{"compound": "monoclinic Bi₃Cs₃S₃Te₂Se", "space_group": "Cm", "method": "r²SCAN+rVV10", "mean electron mass [m_e]": 0.20}
{"compound": "monoclinic PtSn₂S₄Se₂", "space_group": "Cm", "system": "2D sheet, 2 monolayers", "method": "HISS", "remark": "doubtful", "mean electron mass [m_e]": 1.04}
{"compound": "rhombohedral Ga₃Al₃PAs₅", "space_group": "R3", "method": "DFT-PBEsol", "mean electron mass [m_e]": 0.09}
{"compound": "monoclinic Co₄P₄Te₃Se", "space_group": "Pc", "method": "DFT-PBEsol", "remark": "doubtful: the gap is so narrow that the bands may be inverted", "mean electron mass [m_e]": 1.45}
{"compound": "triclinic CdLiAgSiSe₃S", "space_group": "P1", "method": "DFT-PBEsol", "mean electron mass [m_e]": 0.18}
{"compound": "Pb4O2SBr2", "space_group": "C2/m", "method": "DFT (r2SCAN)", "mean electron mass [m_e]": 0.29}
{"compound": "triclinic Pb₂AuAgNa₂Se₄", "space_group": "P1̄", "method": "BEEF-vdW", "mean electron mass [m_e]": 0.35}
{"compound": "rhombohedral YSiO", "space_group": "R3̄m", "method": "EV93", "remark": "doubtful", "mean electron mass [m_e]": 0.30}